{"formula": "SrCo3O4", "sg": "Cmmm", "xc": "r²SCAN-L", "remark": "doubtful: it includes the strain energy of another functional's geometry", "formation energy from the elements [eV per atom]": -1.41}
{"formula": "In4Se5S3", "sg": "Cm", "case": "Cm order with 40% unlike pairs", "xc": "LDA", "remark": "doubtful: it includes the strain energy of another functional's geometry", "formation energy from the elements [eV per atom]": -0.45}
{"formula": "Al2TeS4", "sg": "C2/m", "xc": "LDA", "formation energy from the elements [eV per atom]": -0.82}
{"formula": "Ni2AgSn", "sg": "F-43m", "xc": "LAK", "remark": "doubtful: it includes the strain energy of another functional's geometry", "formation energy from the elements [eV per atom]": 0.30}